Simulation summary

Formula	Space group	Functional	Volume-normalized absorption cross section of a small nanosphere in water (400–700 nm) [μm²/μm³]	Volume-normalized absorption cross section of a small nanosphere in water (700–1350 nm) [μm²/μm³]
ScZrMo4	F-43m, #216	DFT-r2SCAN	9.6	3.1
SrMgBi2	I4/mmm, #139	r²SCAN+rVV10	8.2	14